First-principles data

Compound, Functional, W_sep [J m-2], Shortest interfacial contact distance [Å], Dipole potential step across the interface [eV]
monoclinic HgCdO2(100)/cubic Si(111), r2SCAN+rVV10, 2.77, 1.63, 0.242